First-principles data

| crystal | space group | method | theoretical smallest direct gap [eV] |
|---|---|---|---|
| Cs2ZrBr5Cl | I4mm | MS2 | 3.213 |